DFT results

* cubic DyH₂ (111) on a cubic LaSn₃ (111) substrate: r2SCAN+rVV10 ideal work of separation (W_sep) 1.30 J/m2, shortest nearest-neighbor distance across the interface 2.52 Å, contact potential difference V_CPD -0.84 eV
* Au–ZnTe (001) interface: r2SCAN interfacial energy 0.67 J/m2
* cubic LaPt₂ (111) on a cubic Ar (111) substrate: r2SCAN+rVV10 shortest nearest-neighbor distance across the interface 3.56 Å, interface dipole 0.58 eV
* Cmcm ZrSi2(001) on P-3m1 ZrS2(0001): r2SCAN+rVV10 (remark: this method failed a lab check: work of separation) ideal work of separation (W_sep) 0.68 J/m2
* tetragonal zirconia-structured ZrO₂ (101)–Cu (111) interface: r2SCAN+rVV10 separation between the metal and substrate slabs 1.90 Å
* Ru(0001) on ZrO2(001) (baddeleyite structure): r2SCAN+rVV10 (remark: this method failed a lab check: a work of adhesion's change between two substrates) separation work 1.67 J/m2, work of adhesion (capped at twice the metal surface energy) 1.67 J/m2, wetting angle 119 degrees
* Fd-3m YRh2(111) on P63/mmc Re(10-10): r2SCAN+rVV10 ideal work of separation (W_sep) 4.35 J/m2, shortest nearest-neighbor distance across the interface 2.64 Å, contact potential difference V_CPD -1.16 eV
* LaGa₂–AlGaAs₂ (001) interface: r2SCAN with HSE06 band edges (remark: this method failed its lab check) n-type SBH 0.63 eV, p-type SBH 1.11 eV